First-principles data

Crystal; System; Theory; Remark; Wave number (harmonic) [1/cm]
(101) surface of α-cristobalite SiO2 with 4.9 Q³ silanols/nm²; "band of the bend of OH bonded to Hf (mixed with the torsion of OH bonded to Si; one mode per cell) at the reacting site after the step O-HfCl2(OH)* + H2O → O-HfCl(OH)2* + HCl (earlier: HfCl4 binds at O-H and loses Cl as HCl, then H2O replaces the grafted group's Cl with OH, releasing HCl), 1.6 nm² cell"; rev-vdW-DF2; "such values missed their lab check in r2SCAN+rVV10; the product may have lower forms; less sure, as it couples to atoms that were held"; 633